PBEsol0 gives Ga3AsSb2 in No. 119 (+2.4% axial strain in the [001] direction) a calculated band gap of 1.2 eV.
PET-OMat-S (machine-learned potential) predicts that MgH2 in Fm-3m has an energy relative to the rutile structure of 67.35 meV/atom.
SevenNet-0 (machine-learned potential) gives Si2GeO6 in No. 5 ((001) biaxial strain, ε = +3.6%) a volume of 15 Å³ per atom.
DFT-PBE predicts that Nb2O5 in Pbam (+1.5% biaxial strain in the (001) plane) has an energy relative to the unstrained cell of 1.713 meV/atom and a mean in-plane stress, positive in tension of 1.078 GPa.
MACE-MPA-0 (machine-learned potential) gives La2FeTiO6 in No. 225 a volume of 13 Å³ per atom.
Stillinger-Weber (force field) predicts that Cd7S5Se2 in No. 160 ((0001) biaxial strain, ε = -1.5%) has a volume of 25 Å³ per atom.
DFT-PBE predicts that GaB3N2Sb2 in No. 156 has a density of states within about 0.2 eV of the Fermi level of 0.164 states/eV per atom.
DFT-PBEsol gives Ru3Ir2NiCu2 in No. 21 a density of states within about 0.2 eV of the Fermi level of 1.201 states/eV per atom.